WTeSe (C2/m) was studied in PBE+D3(BJ), where its lattice constant a equals 27.35 angstrom, its length of lattice vector b equals 3.383 angstrom, its unit-cell parameter c equals 5.833 angstrom, its mass per unit volume equals 9.770 g/cm^3, its avg. NN distance r_NN equals 2.594 angstrom and its lattice angle β of the conventional cell equals 100.3 degrees.
AuCu3Sn4 (P-3m1) was studied in DFT-PBEsol, where its lattice constant a equals 4.174 angstrom and its unit-cell parameter c equals 10.23 angstrom.